compound & symmetry & theory & remark & ΔH$_{mix}$ relative to Mn$_{4}$FePt$_{3}$ (Pmmm) and Mn$_{4}$CoPt$_{3}$ (Pmmm) [meV per atom] \\
\hline
Mn8FeCoPt6 & Fmmm & vdW-DF2 & not the ground state; doubtful: it includes the strain energy of another functional's geometry & 1.916 \\